{"compound": "Lu2Co3Al", "space_group": "#166", "method": "r2SCAN", "formation energy [eV per atom]": -0.30}